Calculated properties

DFT (LDA) run on Zr2Sn3S10 (P-3m1), V_Sn^× (site 2 of 2), supercell size: 45 atoms, reference: pure elements (remark: doubtful: it includes the strain energy of another functional's geometry) finished: energy of formation = 3.20 eV